1. model 2 of an amorphous SiO2 film on amorphous InGaZnO4, Si atom (bonded to 4 O at 1.61 to 1.64 Å; 6.1 Å from the defect's centre; 1.1 Å into the amorphous SiO2 from the interface) at an O vacancy with added H (charge +3; 0.6 Å into the amorphous InGaZnO4 from the interface) in a stack: r²SCAN ΔSCF on HSE06 geometries (remark: atoms' shifts narrowly missed their lab check; one small model of the interface; includes a wider rearrangement of the stack; atoms move off their sites; the passivant doesn't stay bonded at the defect; the frozen core made Si's shifts 12% too large in test molecules) core-level Si 2p binding-energy shift (relative to the same atom without the defect) 0.91 eV
2. SiO2/Si(001) interface, Si atom (bonded to 1 H at 1.48 Å and 3 Si at 2.33 to 2.34 Å; bonded to the added H; 1.9 Å into the Si from the interface) at P on Si's site with added H (charge 0; 3.2 Å into the Si from the interface) in a stack: r²SCAN ΔSCF on HSE06 geometries (remark: atoms' shifts narrowly missed their lab check; one small model of the interface; the frozen core made Si's shifts 12% too large in test molecules) core-level Si 2p binding-energy shift (relative to the same atom without the defect) -0.22 eV
3. SiO2 on the (0001) and (000-1) surfaces of 4H-SiC, Si atom (bonded to 3 C at 1.75 to 1.80 Å; 3.6 Å from the defect's centre; 1.2 Å into the 4H-SiC from the interface at the Si face (0001) of 4H-SiC) at a C dangling bond (backed by three Si, a C adatom over a second-layer C) with N in place of the C (charge 0; 0.3 Å into the amorphous SiO2 from the interface at the Si face (0001) of 4H-SiC) in a stack: PBEsol ΔSCF on HSE06 geometries (remark: atoms' shifts narrowly missed their lab check; one small model of the interface; atoms move off their sites; the frozen core made Si's shifts 12% too large in test molecules) core-level Si 2p binding-energy shift (relative to the same atom without the defect) 0.35 eV, initial-state part of the Si 2p shift (relative to the same atom without the defect) 0.56 eV, final-state (screening) part of the Si 2p shift (relative to the same atom without the defect) -0.21 eV